Calculations on the reaction HI(g) → I(surface) + 1/2 H2(g) on initially bare Rh(100), after adsorbing 0.9 I per nm² (1.15 nm² cell) with RPBE//r2SCAN+rVV10 (remark: r2SCAN+rVV10 missed its lab check) yield a cumulative average reaction energy up to this coverage, starting from zero of -1.98 eV.

Calculations on one impact of a neutral 35 eV Ar atom on GaN(0001) with three Cl for every four top Ga atoms (normal-incidence trajectory, lateral offset 1.42 Å from Cl (1.8 Å above top) and 0.16 Å from Ga (0.1 Å below top), T = 0 K) with RPBE molecular dynamics (remark: not checked against measurements; one trajectory, not a mean) yield an outgoing kinetic energy of the scattered argon projectile of 6.86 eV and a final-to-initial energy ratio of scattered Ar of 19.6 %.

Calculations on a Cr dopant on a Ti site (Cr_Ti) in RuTi (Pm3̄m) (Δμi ≤ 0 and vacancy E_f ≥ 0 as the only bounds on the rich limits, no limits from other compounds) with optB86b-vdW on r2SCAN geometries (remark: not checked against measurements) yield a heat of solution of bulk chromium at the Ru-rich limit of 0.55 eV and a heat of solution of bulk chromium at the Ti-rich limit of 2.08 eV.

Calculations on ZrO₂ (polar orthorhombic Pca2₁) doped with La on 6.25% of the cation sublattice and charge-balanced by vacancies on 1.56% of O sites (+1% biaxial strain relative to the polar phase's (111) plane, lowest-energy orientation for this phase, one Zr₃₀La₂O₆₃ SQS cell) with HSE06 on r2SCAN+rVV10 geometries (remark: not checked against measurements) yield a calculated electronic band gap (counting any defect levels) of 4.92 eV.

Calculations on C on O's site near the interface of amorphous HfO2 on amorphous InGaZnO4 (3.7 Å into the amorphous InGaZnO4 from interface 2) with HSE (remark: one site in one model; shallow levels aren't counted; includes a wider rearrangement of the stack) yield a most stable charge state over the full EF range of the a-InGaZnO₄ bandgap of 6 e.

Calculations on the band of the wag of BH2 bonded to Ge and Si (one mode per cell) at the reacting site after the step BH3(g) + H* → BH2* + H2(g) (at a surface Ge atom next to Si) on hydrogen-terminated Si(001) 2×1 surface (in-plane cell area of 2.4 nm²) with rev-vdW-DF2 (remark: not checked against measurements; the product may have lower forms) yield an IR intensity per cell from the dynamic dipole normal to the surface of 1.9 km/mol.

Calculations on a free-standing (100) film of 6 cation layers cut from polar orthorhombic (Pca21) ZrO2 (polar axis c, 1×2 cell, bare, doped with 1 Ce for Zr per 51 Å² cell, dopants in the second cation layer) with one-shot HSE06 on r2SCAN+rVV10 orbitals and geometries (remark: not checked against measurements; the k-mesh can miss a band edge) yield an ionization energy of the surface near the dopants of 8.29 eV, an ionization energy I of the face farther from the dopants of 8.34 eV, an EA (surface nearest the dopants) of 3.59 eV, an electron affinity (EA) at the face farther from the dopants of 3.64 eV and a calculated electronic band gap (counting any surface states) of 4.70 eV.

With DD-PBE0 on r2SCAN geometries, we obtain for a-SiO₂ with one OH per six Si and one extra Ni atom (defect charge -1, EF at mid-gap, mean over cells (lowest-energy site in each)) (remark: not checked against measurements; the glass is a bond-switching model; the glass settled further in some cells) an E_sol (ref. free Ni atom) of 1.51 eV.

With r2SCAN+rVV10, we obtain for ZrO₂ (polar orthorhombic Pca2₁) doped with Al on 12.5% of the cation sublattice and charge-balanced by vacancies on 3.12% of O sites ((111) film, 0% epitaxial strain, one Zr₂₈Al₄O₆₂ SQS supercell) (remark: the polar phase is strongly distorted) a unit-cell volume per cation site of 33.34 Å3, an average anion off-centering along the polar direction, relative to the fluorite sites of 0.170 angstrom and an average biaxial film stress σf (compressive negative) of -0.2 GPa.

Calculations on Ni on Ga's site in Ga3AlP4 (P-43m) (an ordered alloy) with r²SCAN yield a nearest-neighbour distance dNN of Ni (neighbour: P), charge 0 of 2.26 angstrom, a Ni dopant offset from the lattice site at q = 0 of 0.01 angstrom, a nearest-neighbour distance dNN of Ni (neighbour: P), charge -1 of 2.24 angstrom, a Ni dopant offset from the lattice site at q = -1 of 0.13 angstrom, a nearest-neighbour distance dNN of Ni (neighbour: P), charge -2 of 2.22 angstrom and a Ni dopant offset from the lattice site at q = -2 of 0.02 angstrom.

Calculations on a surface Cu atom (bonded to 9 Cu, and to Si of the adsorbate; 0.1 Å below the adsorbate-free surface's top heavy atom; one of 2 alike) beside the adsorbed product of the step SiH2* → SiH* + H* (earlier: SiH4 dissociates at its bond to H, then the fragment gives H to the face) on bare (111)-oriented copper surface (adsorbed at an areal density of 1.14/nm²) with r2SCAN ΔSCF on r2SCAN+rVV10 geometries (remark: its lab check passed, but had no case like this; the product may have lower forms) yield a Cu 2p3/2 core-level binding energy (CLBE, Fermi-level reference, aligned to one measured peak) of 933.09 eV, a Cu 2p3/2 core-level shift with respect to the substrate line of 0.28 eV, an initial-state contribution to the Cu 2p3/2 core-level shift relative to the substrate peak of 0.42 eV and a screening component of the substrate-referenced copper 2p3/2 binding-energy shift of -0.14 eV.

With r²SCAN, we obtain for a Ge dangling bond (backed by two Ge and one Si) with added SH near the interface of SiO2 on relaxed Si0.25Ge0.75(001) (located in Si₀.₂₅Ge₀.₇₅, interface 2 at a distance of 0.5 Å) (remark: one site in one model; one charge is only metastable; a lower structure may be missing; the passivant also bonds to other atoms; its rebonding leaves an atom further out short of a bond; its depth differs with its charge; the same calculation in HSE06 missed its lab check) an ε(+2/+1) − E_VBM, Si₀.₂₅Ge₀.₇₅ of -0.38 eV and an ε(+1/0) − E_VBM, Si₀.₂₅Ge₀.₇₅ of -1.36 eV.